{"formula": "CaAl2SiS6", "sg": "Cccm", "xc": "r2SCAN", "calculated density [g/cm^3]": 2.26, "formation energy ΔE_cp relative to the most competing phases [meV atom⁻¹]": 35, "atomisation energy per atom [eV per atom]": 4.51}
{"formula": "Lu3InO6", "sg": "R-3", "xc": "r2SCAN", "calculated density [g/cm^3]": 8.89, "formation energy ΔE_cp relative to the most competing phases [meV atom⁻¹]": 18, "atomisation energy per atom [eV per atom]": 6.58}
{"formula": "LaPtTaO6", "sg": "P312", "xc": "r2SCAN", "calculated density [g/cm^3]": 8.09, "formation energy ΔE_cp relative to the most competing phases [meV atom⁻¹]": 57, "atomisation energy per atom [eV per atom]": 6.34}
{"formula": "Zr2Nb3In", "sg": "P4/mmm", "xc": "r2SCAN", "calculated density [g/cm^3]": 7.86, "formation energy ΔE_cp relative to the most competing phases [meV atom⁻¹]": 53, "atomisation energy per atom [eV per atom]": 5.63, "density of states at the Fermi energy [per eV per atom]": 1.00}
{"formula": "CuCdSnGeSiAs5", "sg": "P1", "xc": "r2SCAN+rVV10", "calculated density [g/cm^3]": 5.43, "formation energy ΔE_cp relative to the most competing phases [meV atom⁻¹]": 17, "atomisation energy per atom [eV per atom]": 3.41}
{"formula": "gadolinium titanium niobate", "sg": "Pna21", "xc": "r2SCAN", "calculated density [g/cm^3]": 6.10, "formation energy ΔE_cp relative to the most competing phases [meV atom⁻¹]": 4, "atomisation energy per atom [eV per atom]": 6.96}
{"formula": "PdPt2Be6", "sg": "C222", "xc": "r2SCAN", "calculated density [g/cm^3]": 9.76, "formation energy ΔE_cp relative to the most competing phases [meV atom⁻¹]": 34, "atomisation energy per atom [eV per atom]": 4.81, "density of states at the Fermi energy [per eV per atom]": 0.19}
{"formula": "SrAl4C2N2", "sg": "P42/m", "xc": "r2SCAN", "calculated density [g/cm^3]": 3.74, "formation energy ΔE_cp relative to the most competing phases [meV atom⁻¹]": 31, "atomisation energy per atom [eV per atom]": 5.37}